Simulation summary

Within r²SCAN, tetragonal Ir$_5$Si$_4$ (space group P4/m) is found to have a bulk modulus K of 258 GPa.